AlO6ScY2 (space group #187), (11-20) face, slab thickness = 7.0 Å
functional: HSE03
EA: 1.61 eV

disodium disulfide (space group #63), Ca at the Na position (Ca_Na) (site 2 of 2), doped with 25% calcium and biaxially strained by +1.5% in the (11-20) plane
functional: TPSS
net μ_spin per cell: 0.992 μB
maximum local spin moment: 0.270 μB